First-principles data

Compound; System; Theory; Remark; Energy required to remove 2 Cl as free atoms, with the charge staying at +1 [eV]; Energy required to remove 2 Cl as free atoms, with the charge staying at 0 [eV]; E_bind(2 Cl) referenced to free atoms, positive for binding, at E_F = E_C of a-InGaZnO₄ [eV]
V_O–2Cl complex near the a-SiO₂/a-InGaZnO₄ interface in model 2; z = 1.2 Å into amorphous InGaZnO₄, with z = 0 at interface 1; HISS; "one site in one model; includes a wider rearrangement of the stack; not checked against measurements"; 4.18; 5.84; 5.84